Simulation summary

r2SCAN meta-GGA predicts that HfVTi2N4 (Cmmm) has a formation energy of -1.72 eV per atom. DFT-LDA gives Lu₂Ba₂O₅ (Ima2) (remark: doubtful: it includes the strain energy of another functional's geometry) a formation energy of -3.38 eV per atom. HSE06 hybrid DFT gives Fe3Ni3SbAs2 (P-62m) (remark: not the ground state) a formation energy of -0.21 eV per atom. r²SCAN+rVV10 predicts that CdAl₂Pd₉ (P3̄m1) has a formation energy of -0.49 eV per atom. HSE06 hybrid DFT predicts that Sr2ZnAgP2 (P-6m2) (remark: doubtful: it includes the strain energy of another functional's geometry) has a formation energy of -0.72 eV per atom. optB88-vdW gives Ag₂Pb₂SeTeF₂ (P4mm) (remark: doubtful: it includes the strain energy of another functional's geometry) a formation energy of -1.10 eV per atom. DFT (PBEsol) gives Zn₃S₂Te (I4̄m2) a formation energy of -0.63 eV per atom. PET-OMat-S (machine-learned potential) predicts that zinc germanium dinitride (ZnGeN₂) (P6₃/mmc) has a formation energy of 0.64 eV per atom. PET-OMAD-S (machine-learned potential) predicts that Ga8P5Sb3 (Pm) has a formation energy of -0.25 eV per atom. r2SCAN meta-GGA predicts that TiWB (Cmcm) has a formation energy of -0.61 eV per atom. HSE06 hybrid DFT predicts that HfLaMg₆ (P4/mmm) (remark: doubtful: it includes the strain energy of another functional's geometry) has a formation energy of 0.03 eV per atom. HSE06 hybrid DFT gives Zr₂N (P3̄m1) a formation energy of -1.31 eV per atom. DFT-LDA predicts that Al₂In₂SbAs₃ (Cm) has a formation energy of -0.29 eV per atom. HSE06 hybrid DFT gives Cd₄SeTe₃ (Pmm2) a formation energy of -0.62 eV per atom. r2SCAN meta-GGA gives Sr₄Sb₂O (I4mm) a formation energy of -1.82 eV per atom. r2SCAN meta-GGA gives zinc zirconate (ZnZrO₃) (R3c) a formation energy of -2.81 eV per atom. TM predicts that CdHg₄S₅ (R3m) (remark: doubtful: it includes the strain energy of another functional's geometry) has a formation energy of -0.21 eV per atom. PET-OMat-S+D3(BJ) (machine-learned potential) gives Sn₂Cd₂NAs₃ (C2) a formation energy of 0.03 eV per atom. DFT (PBEsol) predicts that NiBa₂SeO₆ (Fm3̄m) (remark: not the ground state) has a formation energy of -1.65 eV per atom. DFT (PBEsol) predicts that Cd₅S₃Se₂ (R3m) has a formation energy of -0.61 eV per atom. r2SCAN meta-GGA gives Zr3TiN4O2 (Cm) a formation energy of -2.28 eV per atom. optB86b-vdW gives PtRhHfSi (I4̄m2) a formation energy of -0.81 eV per atom. r²SCAN+SOC predicts that Sn₂Cu₂ZrY (P6̄m2) has a formation energy of -0.54 eV per atom. AM05 predicts that CaGa3Al (I4mm) (remark: doubtful: it includes the strain energy of another functional's geometry) has a formation energy of -0.34 eV per atom.